First-principles data

Within DFT (PBEsol), S at the N position (site 2 of 3) in triclinic MoCa2N3 (P-1, no. 2) (substituted fraction x = 1/18) is found to have a computed widest gap near the Fermi level of 0.782 eV and a computed gap between filled and empty levels of 0.000 eV.